DFT results

[HSE06 on r2SCAN geometries] amorphous InGaZnO4 of low density (4.75 g/cm³), O atom (bonded to 1 In and 2 Ga; 3.10 Å from the defect) at interstitial H (charge +1; as a hydroxyl; nearest metals Ga at 2.4 Å, In at 2.7 Å, Ga at 3.3 Å, Zn at 3.5 Å and Ga at 3.7 Å) (remark: such values missed their lab check; a learned potential made the glass): nuclear quadrupole coupling constant C_Q of ¹⁷O = 3.94 MHz